Calculated properties

We ran HISS on 3C-SiC (F-43m) (+4.5% biaxial strain in the (111) plane) and found that its theoretical energy gap is 2.51 eV. Measurements on unstrained SiC (β (cubic, diamond-type), F-43m) find a band gap of 2.2 eV.

When lead mercury sulfide (Pb₄HgS₅) (I4) is calculated with MACE-MPA-0 (machine-learned potential), the frequency of the lowest Γ-point optical mode (negative values denote imaginary frequencies) is -69.00 cm-1.

When the Ta-Ti-Pd-Zn compound TaTiPd₄Zn₂ (Cmmm) is calculated with PET-OMat-S (machine-learned potential), the mean atomic volume is 15.2 Å³/atom.

We ran SCAN on BaAuGe (P-6m2) and found that its theoretical energy gap is 0.00 eV.

When Hg1 In1 P1 Te1 (R3m) (+1.5% biaxial strain in the (10-10) plane) is calculated with DFT-PBEsol (remark: without LO-TO splitting), the ω_max(Γ) is 285 cm-1.

We ran PET-OMAD-S (machine-learned potential) on strontium lead hafnium oxide (SrPbHf₂O₆) (Imm2) and found that its isotropic shear modulus μ (Hill approximation) is 77.49 GPa, its polycrystalline Young's modulus (Hill) is 200.4 GPa, its ν_H is 0.293, its speed of sound (longitudinal, polycrystalline) is 5.376 km/s, its transverse acoustic velocity v_T in polycrystalline form is 2.909 km/s and its θ_D from elastic constants is 405.3 K.

When the Sr-Pd-Zn-Al compound SrPdZnAl₂ (I4mm) is calculated with HSEsol, the theoretical energy gap is 0.00 eV.

When CdI2-type nickel dioxide is calculated with HSE06+D3, the theoretical energy gap is 2.66 eV.

When ordered Sr₀.₂₅Ca₀.₇₅SbN (Cm) is calculated with DFT (r2SCAN), the ΔE_f is -0.66 eV per atom.

When zirconium titanium oxide (ZrTi₅O₃) (P31m) is calculated with SevenNet-0 (machine-learned potential), the isotropic shear modulus μ (Hill approximation) is 68.11 GPa, the polycrystalline Young's modulus (Hill) is 182.2 GPa, the maximum zone-centre phonon frequency ω_max of the modelled cell is 423.1 cm-1, the energy relative to the composition-weighted average of Ti₂O and Zr₂O in their P3̄m1 forms is -14.04 meV per atom, the ν_H is 0.338 and the speed of sound (longitudinal, polycrystalline) is 7.145 km/s.

We ran mBEEF on sodium copper gallium oxide (NaCuGa₂O₄) (P6̄m2) and found that its ΔE_f is -1.62 eV per atom.

When the Fe-Co-Pd compound FeCo₂Pd (P4mm) is calculated with EAM (force field), the isotropic shear modulus μ (Hill approximation) is 51.25 GPa, the polycrystalline Young's modulus (Hill) is 139.9 GPa, the C11 is 249.6 GPa, the C12 is 114.4 GPa, the C13 is 162.9 GPa and the C33 is 179.9 GPa.